Q: What does r2SCAN give for In substituting for Sn in Mg2ScSn in P4/mmm (1 in 8)?
A: The mean density of states in a window of roughly ±0.4 eV centred on EF is 0.357 states/eV per atom.

Task: estimate the EAM (force field) result for Ag3Cu2 in R-3m.
Answer: compression modulus 112 GPa

Q: What does r2SCAN give for CaRu2BSi2 in P4/mmm, no. 123?
A: The theoretical band gap is 0.0 eV.

Task: estimate the PBEsol result for In2Al3P2As3 (100) in C2, no. 5 (film 13.6 angstroms in thickness).
Answer: E_vac − E_VBM 4.7 eV

Q: What does r2SCAN give for K2Sr2Ge2O7 in P-3, no. 147?
A: The theoretical band gap is 3.5 eV.

Q: What does r2SCAN give for a 2D form of MoVSe4 in Pm, no. 6 (layer count 1)?
A: The mean density of states in a window of roughly ±0.2 eV centred on EF is 0.592 states/eV per atom.

Task: estimate the PET-OMat-S (machine-learned potential) result for Cu2Mn2Ga2Se5S in P1, no. 1 (remark: not the ground state).
Answer: compression modulus 59 GPa

Task: estimate the HSE06 result for the (110) surface of B2 VRu in Pm-3m (12.6 Å film).
Answer: theoretical band gap 0.0 eV
In the lab, bulk VRu (CsCl type, Pm-3m) shows a band gap of 0 eV (a metal, no gap).

Q: What does HSE06 give for Ga3AlP3As in Pmm2, no. 25?
A: The atomic volume is 21 Å^3/atom.

Task: estimate the PBEsol result for the point defect v_Au^{0} (next to 6 Ag and 6 Au) in Au3Ag2 in P4/m, no. 83 (30-atom simulation cell).
Answer: mean density of states in a window of roughly ±0.4 eV centred on EF 0.259 states/eV per atom

Q: What does r2SCAN give for the point defect Cs_Ba in BaCa3Ir in R-3m, no. 166 (on 1 of 7 sublattice sites)?
A: The substitution energy E_sub is 0.6 eV.

Task: estimate the r2SCAN result for a (110) film of PdNi2Zn3 (about 8 Å thick, with Pt for the outermost Ni) (remark: doubtful).
Answer: mean density of states in a window of roughly ±0.2 eV centred on EF 0.475 states/eV per atom

Q: What does r2SCAN give for Ba2Sr2Zn (110) in I4/mmm, no. 139 (film 8.7 angstroms in thickness)?
A: The mean density of states in a window of roughly ±0.2 eV centred on EF is 1.233 states/eV per atom.

Q: What does HSE06 give for α-Co2Si (remark: doubtful: it relaxed to a cell whose proportions differ from the given one's by over 8%)?
A: The mean density of states in a window of roughly ±0.4 eV centred on EF is 0.209 states/eV per atom, the degree of spin polarisation around EF is -1.97 % and the largest on-site spin moment is 1.643 Bohr magnetons.

Q: What does SevenNet-0 (machine-learned potential) give for the point defect S_O (site 1 of 2) in Na5InO4 in Pmmn, no. 59 (on 1 of 16 sublattice sites)?
A: The substitution energy E_sub is 1.3 eV.

Task: estimate the HSE06 result for RaF2 (311) in Fm-3m, no. 225 (film 9.5 angstroms in thickness).
Answer: surface energy σ 0.6 J/m^2

Q: What does r2SCAN give for TiRuRhZn (110) in F-43m, no. 216 (film 10.6 angstroms in thickness)?
A: The work function φ is 4.5 eV.

Q: What does PBEsol give for Co6Ga4Sn3Ge in C2, no. 5 (remark: doubtful: it relaxed to a cell whose proportions differ from the given one's by over 8%)?
A: The magnetic moment per atom is 0.1 μ_B/atom.

Q: What does r2SCAN give for the point defect Bi_Ge in ZnAl2GeN4 in I-42m, no. 121 (on 1 of 5 sublattice sites)?
A: The M_tot per cell is 1 Bohr magnetons and the largest on-site spin moment is 0.184 Bohr magnetons.

Q: What does HSE06 give for Pb2CdS2Se (010) in P1, no. 1 (film 4.2 angstroms in thickness)?
A: The surface energy σ is 0.2 J/m^2.

Q: What does PBEsol give for KRbAl2As2O in P-1?
A: The mixing energy relative to Rb2Al2As2O and K2Al2As2O in the C2/m structure is 2.233 meV per atom.

Q: What does r2SCAN give for a neutral Ca-on-Si antisite (site 2 of 3) in Ca2RuPt3Si4 in P-4m2 (40-atom cell)?
A: The mean density of states in a window of roughly ±0.4 eV centred on EF is 0.353 states/eV per atom.

Q: What does r2SCAN give for CdPb3S4 in Pm-3m, no. 221?
A: The mean density of states in a window of roughly ±0.4 eV centred on EF is 0.085 states/eV per atom.

Task: estimate the rMS-RPBEl result for La2AgSn2 (100) in P4/mbm, no. 127 (film 15.2 angstroms in thickness) (remark: doubtful: it includes the strain energy of another functional's geometry).
Answer: surface energy σ 0.9 J/m^2